Simulation summary

- gaseous TaCl5(SMe2)⁺, doublet, in loosely held pieces, cation of: pentachloro(dimethyl sulfide)tantalum: ωB97X-D3(BJ) (remark: DFT may falsely share the charge between the ion's pieces) q_Hirshfeld(Ta) 0.63 e, min. signed Hirshfeld charge on one Cl atom -0.13 e, highest Hirshfeld charge on any Cl atom -0.03 e, unpaired spin population on tantalum from Hirshfeld analysis 0.01, lowest spin population on an individual chlorine atom from Hirshfeld analysis 0.00, highest Hirshfeld spin population among the chlorine atoms 0.20
- gaseous TaF5(py), name: pentafluoro(pyridine)tantalum: ωB97X-D3(BJ) q_Hirshfeld(Ta) 0.86 e, min. signed Hirshfeld charge on one F atom -0.24 e, highest Hirshfeld charge on any F atom -0.21 e, Hirshfeld charge on the pyridine ligand 0.32 e
- gaseous TaF4(OH), name: tetrafluoro(hydroxo)tantalum: ωB97X-D3(BJ) q_Hirshfeld(Ta) 1.00 e, min. signed Hirshfeld charge on one F atom -0.25 e, highest Hirshfeld charge on any F atom -0.21 e, total Hirshfeld charge on the hydroxido ligand -0.10 e
- gaseous TaCl2Br2, name: dibromodichlorotantalum: ωB97X-D3(BJ) q_Hirshfeld(Ta) 0.48 e, Hirshfeld (stockholder) charge of each Cl atom -0.13 e, Hirshfeld (stockholder) charge of each Br atom -0.11 e, unpaired spin population on tantalum from Hirshfeld analysis 0.77, Hirshfeld spin on each Cl 0.06, Hirshfeld spin on each Br 0.06
- gaseous Ta(NtBu)(NH2)2, name: diamido(tert-butylimido)tantalum: ωB97X-D3(BJ) q_Hirshfeld(Ta) 0.58 e, total Hirshfeld charge of the NC(CH₃)₃ imido fragment -0.30 e, net Hirshfeld charge per NH₂ group -0.14 e, unpaired spin population on tantalum from Hirshfeld analysis 0.98, tert-butylimido Hirshfeld spin population 0.00, Hirshfeld spin on each NH2 group 0.01
- gaseous TaF3⁻, doublet, anion of: tantalum trifluoride: ωB97X-D3(BJ) q_Hirshfeld(Ta) -0.05 e, min. signed Hirshfeld charge on one F atom -0.33 e, highest Hirshfeld charge on any F atom -0.31 e, unpaired spin population on tantalum from Hirshfeld analysis 0.92, lowest spin population on an individual fluorine atom from Hirshfeld analysis 0.01, highest Hirshfeld spin population among the fluorine atoms 0.06
- gaseous TaCl4(OPh)⁻, doublet, anion of: tetrachloro(phenoxo)tantalum: ωB97X-D3(BJ) q_Hirshfeld(Ta) 0.49 e, min. signed Hirshfeld charge on one Cl atom -0.35 e, highest Hirshfeld charge on any Cl atom -0.27 e, Hirshfeld charge on the phenoxo ligand -0.27 e, unpaired spin population on tantalum from Hirshfeld analysis 0.78, lowest spin population on an individual chlorine atom from Hirshfeld analysis 0.05
- gaseous Ta(NtBu)(NMe2)⁻, doublet, anion of: (tert-butylimido)(dimethylamido)tantalum: ωB97X-D3(BJ) q_Hirshfeld(Ta) -0.06 e, total Hirshfeld charge of the NC(CH₃)₃ imido fragment -0.58 e, Hirshfeld charge of the dimethylamido group -0.36 e, unpaired spin population on tantalum from Hirshfeld analysis 0.99, tert-butylimido Hirshfeld spin population -0.01, Hirshfeld spin population on the dimethylamido ligand 0.02
- gaseous TaMeCl2, name: dichloro(methyl)tantalum: ωB97X-D3(BJ) (remark: a ground state's spin is unsure) q_Hirshfeld(Ta) 0.49 e, q_Hirshfeld(CH₃) -0.15 e, Hirshfeld (stockholder) charge of each Cl atom -0.16 e, unpaired spin population on tantalum from Hirshfeld analysis 1.84, net Hirshfeld spin population (α − β) on Me 0.09, Hirshfeld spin on each Cl 0.02
- gaseous TaBr2⁻, triplet, anion of: tantalum dibromide: ωB97X-D3(BJ) (remark: a ground state's spin is unsure) q_Hirshfeld(Ta) -0.32 e, Hirshfeld (stockholder) charge of each Br atom -0.34 e, unpaired spin population on tantalum from Hirshfeld analysis 1.95, Hirshfeld spin on each Br 0.03
- gaseous TaF5(AsH3), name: (arsine)pentafluorotantalum: ωB97X-D3(BJ) q_Hirshfeld(Ta) 0.84 e, min. signed Hirshfeld charge on one F atom -0.24 e, highest Hirshfeld charge on any F atom -0.20 e, Hirshfeld charge on the arsine ligand 0.30 e
- gaseous Ta(NtBu)F3⁻, doublet, anion of: (tert-butylimido)trifluorotantalum: ωB97X-D3(BJ) q_Hirshfeld(Ta) 0.51 e, total Hirshfeld charge of the NC(CH₃)₃ imido fragment -0.51 e, min. signed Hirshfeld charge on one F atom -0.35 e, highest Hirshfeld charge on any F atom -0.32 e, unpaired spin population on tantalum from Hirshfeld analysis 0.87, tert-butylimido Hirshfeld spin population 0.04